Computed values

r2SCAN+rVV10 gives Au3TaTe4 in I-42m, tetragonal a mean atomic volume of 30.3 Å³/atom.
r2SCAN+D4 predicts that Hg2SbF7 in C2/m, monoclinic has a mean atomic volume of 17.6 Å³/atom.
DFT (r2SCAN) predicts that La6LuIn in Fm-3m, cubic has a mean atomic volume of 33.8 Å³/atom.
DFT (r2SCAN) predicts that Ti4Tc in I4/m, tetragonal has a mean atomic volume of 16.3 Å³/atom.